Calculated properties

With PBEsol on HSE06 geometries, we obtain for F on O's site next to In on Hf's site in monoclinic HfO2 in P21/c (charge +1, spin 1/2, on the O site with 3 Hf at a mean 2.08 Å, about C1 symmetry, nucleus: Hf with 7 O at 2.04 to 2.26 Å, 2.26 Å from the atom with the most spin) a net spin on the atom (in its Voronoi cell) of -0.009 electrons.